crystal & symmetry & theory & remark & result \\
\hline
Sr$_2$TeBrCl & P3m1 & optB88-vdW & - & highest zone-centre vibration of the computed cell 176.2 cm⁻¹ \\
CaZn$_4$S$_5$ & I$\bar{4}$m2 & SCAN & doubtful: it includes the strain energy of another functional's geometry & formation energy -1.1 eV/atom \\